DFT results

When CuAu-ordered Ga₂SbAs (P4̄m2) (+1.6% biaxial strain in the (110) plane) is calculated with AM05, the volume is 26.2 Å³/atom.